Calculated properties

baddeleyite (zirconia), nitrogen-on-oxygen substitution (N(O)), charge +2, spin 1/2, on the O site with 3 Zr at a mean 2.09 Å, about C1 symmetry, nucleus: Zr with 6 O at 2.06 to 2.27 Å and 1 N at 2.26 Å, 2.26 Å from the atom with the most spin | DD-PBE0 on HSE06 geometries (remark: the isotropic part lacks core polarization) | ⁹¹Zr anisotropic hyperfine coupling constant b (A∥ = a + 2b) 0.66 MHz